First-principles data

* monolayer GeSe in the SnS structure, under +1% biaxial strain, relaxed from a polar initial structure: r²SCAN+rVV10 (remark: not checked against measurements) lattice constant along the armchair (AC) axis 4.662 Å, lattice constant along the zigzag direction 3.810 Å, height difference h between the uppermost and lowermost atomic planes 2.59 Å, armchair component of the polar cation displacement 0.606 Å, in-plane component of the 2D polarization 488 pC/m, effective charge per metal atom averaged over the polar displacement 4.5 e
* In₂O₃ (amorphous), O atom (bonded to 3 In at 2.07 to 2.16 Å), defect-free quenched configuration #2: LAK on r²SCAN geometries (remark: such values missed their lab check; a learned potential made the glass) C_Q (e²qQ/h) of ¹⁷O 3.46 MHz